First-principles data

At the rev-vdW-DF2 level, HCl adsorbed on the Si-precovered (16.2 nm⁻²), Co/Si-terminated (100) surface of CoSi (in-plane cell area 1.17 nm²) (remark: the surface itself rearranges; the layer rearranges into a lower form than its reference; the layer is metastable) shows a d_Cl–H of the adsorbed species of 1.33 Å.
At the rev-vdW-DF2 level, Ti(N(CH3)2)2(HCl)(NH) adsorbed on N/Ti-terminated TiN(100) shows a d_Cl–H of the adsorbed species of 1.31 Å.
At the rev-vdW-DF2 level, HCl* on Si-terminated tetragonal MoSi2(112) precovered with 4.8 Si*/nm² (in-plane cell area 1.24 nm²) shows a d_Cl–H of the adsorbed species of 1.32 Å.
At the rev-vdW-DF2 level, HCl adsorbed on the Cu (111) facet shows a d_Cl–H of the adsorbed species of 1.32 Å.